Calculated properties

compound; system; theory; remark; result
substrate-free Hf0.5Zr0.5O2 film with a thickness of 6 cation layers, cut parallel to the (001) plane of the polar Pca21 crystal; polar axis c, Hf and Zr in alternate planes, 1×2 cell, with 2 × (OH⁻ added on the positive face and H⁺ added on the negative face), doped with 1 N for O and 1 F for O per 53 Å² cell, dopants in the middle layers; r2SCAN+rVV10; "not checked against measurements; sensitive to the arrangement of H; its sign can depend on which middle layer the dopants took"; vacuum-level offset of the doped film minus that of the undoped film (positively polarized surface relative to negatively polarized surface) -0.25 eV
vacuum-separated ZrO2 (-111) slab containing 6 cation layers and constructed from the monoclinic structure (space group P21/c); both faces carrying 2 H2O each, Gd-doped (2 Gd for Zr, 1 V_O) per 44 Å² cell, dopants just beneath the outermost cation layer; PBEsol on r2SCAN+rVV10 geometries; "not checked against measurements; sensitive to the arrangement of H"; doping-induced shift of the dopant-side vacuum level relative to the far-side vacuum level -0.40 eV
a free-standing (001) film of 6 cation layers cut from polar orthorhombic (Pca21) ZrO2; polar axis c, 1×2 cell, with 2 × (OH⁻ added on the positive face and H⁺ added on the negative face), doped with 1 Mg for Zr and 1 O vacancy per 53 Å² cell, dopants in the middle layers; PBEsol on r2SCAN+rVV10 geometries; "not checked against measurements; the doped film is only metastable; includes a rearrangement of a face; sensitive to the arrangement of H; its sign can depend on which middle layer the dopants took"; vacuum-level offset of the doped film minus that of the undoped film (positively polarized surface relative to negatively polarized surface) -1.29 eV
a free-standing (001) film of 6 cation layers cut from polar orthorhombic (Pca21) Hf0.5Zr0.5O2; polar axis c, Hf and Zr in alternate planes, 1×2 cell, with 2 × (OH⁻ added on the positive face and H⁺ added on the negative face), doped with 1 Ta for Hf and 1 N for O per 53 Å² cell, dopants in the middle layers; PBEsol on r2SCAN+rVV10 geometries; "not checked against measurements; sensitive to the arrangement of H; its sign can depend on which middle layer the dopants took"; vacuum-level offset of the doped film minus that of the undoped film (positively polarized surface relative to negatively polarized surface) -0.05 eV
a free-standing (101) film of 6 cation layers cut from tetragonal (P42/nmc) HfO2; indexed on a 3.6 × 3.6 × 5.2 Å cell, with 2 H2O taken up on each face, doped with 1 Si for Hf per 45 Å² cell, dopants in the outermost cation layer at the face with the lower vacuum level before doping; LDA on r2SCAN+rVV10 geometries; "not checked against measurements; includes the doped film's leaving its phase; sensitive to the arrangement of H"; change with doping in E_vac(high) − E_vac(low), with high and low denoting the faces as ranked before doping 1.51 eV